Simulation summary

Task: estimate the TASK result for H_i in the interface region of Al$_2$O$_3$ on In-terminated InP(001) (0.3 Å into the InP from interface 2, the lower cation-terminated (001) face of InP against Al2O3, bonded to 1 O at charge +1, bonded to 1 O at charge -1) (remark: one site in one model; shallow levels aren't counted; includes a wider rearrangement of the stack; the H stays a proton, with its electrons on the stack's own atoms).
Answer: stable charge with the Fermi level at the VBM of InP 1 e and stable charge with the Fermi level at the CBM of InP 0.00 e

Q: What does TASK give for an indium dangling bond with two P neighbours and one O neighbour plus an added Cl atom, near a HfO$_2$/InP(001) (In-terminated) interface (interface 2: InP(001)/HfO$_2$, lower InP face, cation termination, 1.0 Å into InP) (remark: one site in one model; shallow levels aren't counted; a lower structure may be missing; the passivant also bonds to other atoms)?
A: The stable charge with the Fermi level at the VBM of InP is 2 e and the stable charge with the Fermi level at the CBM of InP is 0.00 e.